Simulation summary

Formula & Symmetry & Case & Theory & Remark & Result \\
\hline
Cl$_{6}$GeNa$_{2}$Sn & R3 & uniaxial [1$\bar{1}$00] strain of -1% & DFT (PBEsol) & - & static relative permittivity 11.0 \\
PbSc$_{2}$ & P6$_{3}$/mmc & in the unit cell of Sc$_{2}$Sn & HSE06 hybrid DFT & - & softest optical mode frequency at q = 0 (negative if unstable) -27.14 cm^-1 \\
Cl$_{3}$Cs & R$\bar{3}$m & - & DFT-LDA & - & softest optical mode frequency at q = 0 (negative if unstable) 81.07 cm^-1 \\
TlRbSe & F-43m & - & DFT-LDA & - & V/N 35.8 Å3/atom \\
PbSe2 & I4/mcm & - & DFT-LDA & - & V/N 25.5 Å3/atom \\
L12 Pt3Ni & Pm-3m & - & HISS & doubtful & density of states within about 0.2 eV of the Fermi energy 0.621 states/eV per atom; spin polarization around the Fermi energy -53.19 % \\
NiSiSr & P4/nmm & - & PET-OMat-S (machine-learned potential) & - & softest optical mode frequency at q = 0 (negative if unstable) 96.37 cm^-1 \\
H$_{6}$Na$_{5}$Rb & P$\bar{6}$2m & - & DFT-LDA & doubtful & directionally averaged hole effective mass (harmonic mean) 1.190 m_0 \\
S$_{3}$Sc$_{2}$SeZn & Cm & - & DFT-LDA & doubtful & average electron effective mass 1.07 m_0 \\
Ag2AsS3 & Imm2 & -1.5% biaxial strain in the (100) plane & r2SCAN meta-GGA & - & softest optical mode frequency at q = 0 (negative if unstable) 38.91 cm^-1 \\
CsCl-type InRh & Pm$\bar{3}$m & under biaxial strain of -1% in the (001) plane & HSE06 hybrid DFT & - & calculated energy band gap 0.00 eV \\
2H-ScCuO2 & P63/mmc & at 7.5 GPa & r2SCAN meta-GGA & - & softest optical mode frequency at q = 0 (negative if unstable) 35.39 cm^-1; average lattice thermal conductivity at 300 K 20.82 W/(m·K); κ$_{L}$ (⊥ c, 300 K) 19.62 W/(m·K); κ$_{ph}$ ∥ c at 300 K 23.20 W/(m·K); isotopically pure lattice thermal conductivity κ$_{pure}$ at 300 K, averaged over x, y and z 21.18 W/(m·K) \\